DFT results

According to r²SCAN+rVV10, RbH2Br2Cl (space group Imm2, #44) has a net magnetization of 0.00 μ_B/atom.
According to HSE, K2Mg3SiP4 (space group C222) has a net magnetization of 0.00 μ_B/atom.
According to r²SCAN, Sc2(CN2)3 (space group P63/mcm) has a net magnetization of 0.00 μ_B/atom.
According to HSE, AgZnF3 (space group R-3c) has a net magnetization of 0.00 μ_B/atom.
At the r²SCAN level, ScPtP (space group Pnma, #62) shows a net magnetization of 0.00 μ_B/atom.
According to r²SCAN+rVV10, ordered PbI0.5BrCl0.5 (space group Pmn2_1, #31) has a net magnetization of 0.00 μ_B/atom.
According to r²SCAN, RbYCdSe3 (space group Cmcm) has a net magnetization of 0.00 μ_B/atom.
At the r²SCAN level, RbNb(PO4)2 (space group C2/c, #15) shows a net magnetization of 0.00 μ_B/atom.